DFT results

When CaWO4 (I41/a) is calculated with PET-OMAD-S (machine-learned potential), the c44 is 28.65 GPa, the maximum zone-centre vibrational frequency of the computational cell is 897.6 cm⁻¹, the Poisson's ratio (Voigt–Reuss–Hill average) is 0.348, the isotropic aggregate V_P is 4.357 km s⁻¹, the polycrystalline transverse sound velocity is 2.104 km s⁻¹ and the Θ_D (elastic) is 300.9 K. In the lab, it shows a C44 of 33.609 GPa (single crystal), a Poisson's ratio of 0.293 (tetragonal, 295 K, Hill average of single-crystal elastic constants), a longitudinal speed of sound of 4.616 km/s (tetragonal, 293 K, Hill average of single-crystal elastic constants), a transverse speed of sound of 2.466 km/s (tetragonal, 293 K, Hill average of measured adiabatic single-crystal elastic constants) and a Debye temperature of 349.1 K (tetragonal, 293 K, from elastic constants, Hill average of single-crystal elastic constants).